Computed values

MS-PBEl run on ZrNi2Sn in P6_3/mmc (remark: doubtful: it includes the strain energy of another functional's geometry) finished: formation energy = -0.6 eV per atom